When MnCoNi₆ [#123] ((001) plane strained biaxially by +1.6%) is calculated with SevenNet-0 (machine-learned potential), the atomic volume is 11.1 Å³ per atom.
We ran DFT-PBEsol on MgC₂ [#15] (remark: without LO-TO splitting) and found that its highest phonon wavenumber at q = 0 (without LO–TO splitting) is 1901 cm⁻¹.
When Ba₃CdF₈ [#6] is calculated with DFT-PBEsol, the d_min(Ba–first shell) is 2.488 Å and the first-shell Ba bond distance (max.) is 3.019 Å.
We ran PET-MAD-S 1.6 (machine-learned potential) on zinc-blende SnC [#216] (ε_[110] = -1.6%, uniaxial) and found that its E(ε) − E(0) is 2.951 meV/atom and its uniaxial stress (tension positive) is -3.674 GPa.
We ran SevenNet-0 (machine-learned potential) on NiIr [#221] (external pressure of 1.5 GPa) and found that its elastic constant C11 is 209.4 GPa, its elastic constant C12 is 246.3 GPa and its elastic constant C44 is 115.2 GPa.
We ran PET-MAD-S 1.6 (machine-learned potential) on InGa₂N₂As [#8] and found that its min. optical phonon freq. at Γ (imag. as negative) is 96.93 cm⁻¹.
When Au₂NiF₅ [#63] is calculated with PBE+U, the largest single-site spin moment (m_max) is 1.830 μB.
We ran DFT (LDA) on Ba₂P [#166] and found that its density of states N(E) averaged over approximately EF ± 0.2 eV is 0.668 states/eV per atom, its average Fermi velocity is 2.885 10⁵ m/s, its GH is 4.68 GPa, its modulus of elasticity (Hill average) is 13.09 GPa, its elastic constant C11 is 35.34 GPa and its elastic constant C12 is 17.95 GPa.